second transition state in the aqueous oxidation of the In-P bond of In(OH)2(H2O)-PH2 (a cluster model of InP) by H2O2, 3 further explicit waters, etchant at 1 mol/L, multistep oxidation; at this point: 2 H transfers; ωB97M-V/SMD//B3LYP-D4; In(central)–P(leaving) Wiberg index 0.67; IAO atomic charge at the In centre 1.43 e; q_IAO(leaving P) 0.82 e
third intermediate in the aqueous cleavage of the In-P bond of In(OH)2(H2O)-PH2 (a cluster model of InP) by acetic acid, 3 further explicit waters, etchant at 1 mol/L, a path on which the metal first binds the new group; at this point: with the bond whole and a new group other than water on the metal; ωB97M-V/SMD//B3LYP-D4; In(central)–P(leaving) Wiberg index 0.45; IAO atomic charge at the In centre 1.45 e; q_IAO(leaving P) 0.20 e
the first intermediate in the aqueous oxidation of the In-P bond of In(OH)2(H2O)-PH2 (a cluster model of InP) by HO2⁻, 3 further explicit waters, etchant at 1 mol/L, multistep oxidation; at this point: with the bond whole and no new group other than water on the metal after the oxidant has split; ωB97M-V/SMD//B3LYP-D4; In(central)–P(leaving) Wiberg index 0.68; IAO atomic charge at the In centre 1.38 e; q_IAO(leaving P) 0.85 e
intermediate in the aqueous cleavage of the In-P bond of In(OH)2(H2O)-PH2 (a cluster model of InP) by water (helped by NH3), 3 further explicit waters, etchant at 1 mol/L, hydrolysis; at this point: with the bond whole and no new group other than water on the metal; ωB97M-V/SMD//B3LYP-D4; In(central)–P(leaving) Wiberg index 0.35; IAO atomic charge at the In centre 1.48 e; q_IAO(leaving P) 0.17 e
third transition state in the aqueous oxidation of the In-P bond of InCl2(H2O)-PH2 (a cluster model of InP) by H2O2, 3 further explicit waters, etchant at 1 mol/L, multistep oxidation; at this point: P-O forms, In-P breaks and O-O breaks; ωB97M-V/SMD//B3LYP-D4 (remark: probably too high, as this functional overestimates saddles with a long O-O bond); In(central)–P(leaving) Wiberg index 0.20; IAO atomic charge at the In centre 1.26 e; q_IAO(leaving P) 0.35 e
the intermediate in the aqueous cleavage of the In-P bond of In(OH)2(H2O)-PH2 (a cluster model of InP) by water, 2 further explicit waters, in pure water, hydrolysis; at this point: with the bond whole and no new group other than water on the metal; ωB97M-V/SMD//B3LYP-D4; In(central)–P(leaving) Wiberg index 0.44; IAO atomic charge at the In centre 1.49 e; q_IAO(leaving P) 0.20 e